First-principles data

Q: What does HSE06 give for orthorhombic HfHo<sub>2</sub>S<sub>5</sub> (space group No. 62) (remark: 4f levels left out)?
A: The calculated smallest direct band-gap energy E<sub>g</sub>,dir is 2.03 eV, the calculated band-gap energy (incl. SOC) is 1.98 eV and the calculated direct gap E<sub>g</sub>,dir with spin-orbit coupling included is 1.98 eV.